First-principles data

[MACE-MPA-0 (machine-learned potential)] Mn7S2Te5 (R3m) (remark: without LO-TO splitting): highest phonon wavenumber at q = 0 (without LO–TO splitting) = 278 1/cm
[PBEsol] ZnPdSrAsSb (P4/nmm): density of states within about 0.2 eV of the Fermi energy = 0.493 states/eV per atom
[HSE06] Sn3Ni2 (P-3m1): calculated electronic band gap = 0.00 eV
[HSE06] Nb3SnS5Se3 (P3m1), at 2 GPa: density of states within about 0.4 eV of the Fermi energy = 0.379 states/eV per atom
[PET-OMat-S (machine-learned potential)] NiAu7 (I4/mmm): minimum optical phonon frequency ω_min at the Γ point (imaginary modes negative) = 52.83 1/cm
[PET-MAD-S 1.6 (machine-learned potential)] WTa3C4 (Pm-3m): minimum optical phonon frequency ω_min at the Γ point (imaginary modes negative) = -97.58 1/cm
[PBEsol] Fe2CoMn (P4/mmm), +1.5% strain along the [001] axis, no transverse cell relaxation: density of states within about 0.2 eV of the Fermi energy = 1.122 states/eV per atom, mean Fermi speed = 2.085 10⁵ m/s, DOS spin polarization near EF = 7.83 %, largest local magnetic moment (spin contribution) = 2.302 μB, magnetocrystalline anisotropy energy (MAE, easy axis positive) = 0.025 meV atom⁻¹, MAE density (easy axis if positive) = 0.362 MJ/m³
[r2SCAN] Fe3Pt8 (C2/m): average volume per atom = 14.7 Å3/atom